{"formula": "Ba3MgO4", "sg": "Pmmm, no. 47", "xc": "HSE06", "mass per unit volume [g/cm3]": 5.653, "average nearest-neighbor distance [Å]": 2.513, "lattice constant a [Å]": 3.640, "length of lattice vector b [Å]": 5.326, "lattice constant c [Å]": 7.580, "mean Ba-site bond distance (CN = 6) [Å]": 2.702}
{"formula": "CsCa4P2As", "sg": "P4/mmm, no. 123", "xc": "PET-MAD-S 1.6 (machine-learned potential)", "atomic volume [Å^3/atom]": 34.4}
{"formula": "Fr5HF4", "sg": "I4/m, no. 87", "xc": "r2SCAN", "min. optical phonon freq. at Γ (imag. as negative) [cm⁻¹]": 36.91, "mean high-frequency relative permittivity": 2.611, "zero-frequency electronic refractive index (directional average)": 1.616, "double refraction (n_e − n_o)": 0.010}
{"formula": "AgCu5", "sg": "P4/mmm, no. 123", "case": "under 20 GPa pressure", "xc": "BEEF-vdW", "min. optical phonon freq. at Γ (imag. as negative) [cm⁻¹]": 93.47}